Simulation summary

## Cr₃N (P6₃22, no. 182), ε_biax = -4.5% in the (0001) plane, all other strains zero
PBEsol results
D(E) averaged from about 0.2 eV below to about 0.2 eV above EF: 0.826 states/eV per atom
total energy per atom referenced to zero strain: 97.10 meV per atom
half-trace of the in-plane stress tensor (compression negative): -39.30 GPa

## Mo₆B₃C (Amm2, no. 38), (001) in-plane biaxial strain of -0.5%
SevenNet-0 (machine-learned potential) results
total energy per atom referenced to zero strain: 0.648 meV per atom
half-trace of the in-plane stress tensor (compression negative): -1.824 GPa

## Sr2CN2ClBr (Cm)
rSCAN results
CBM effective mass: 0.46 mₑ

## KBeAs (P-6m2)
PBEsol on HSE06 bands + SOC results
directionally averaged electron mobility at 300 K: 76.29 cm2/V·s
basal-plane electron mobility at 300 K: 87.70 cm2/V·s
μe along c at 300 K: 53.47 cm2/V·s
p-type carrier mobility at 300 K (orientational average): 60.32 cm2/V·s
hole mobility in the ab plane at 300 K: 88.27 cm2/V·s
300 K hole mobility along the crystallographic c axis: 4.421 cm2/V·s